{"compound": "bare monoclinic HfO2(001)", "system": "C atom (bonded to 3 H and Si; one of 3 alike) of intact adsorbed SiMe4, coverage 0.95 per nm²", "method": "r2SCAN+rVV10", "remark": "the surface is metastable, as it has a lower form", "bond length C-H [Å]": 1.09, "bond length C-Si [Å]": 1.87, "height above the adsorbate-free surface's top heavy atom [Å]": 3.6}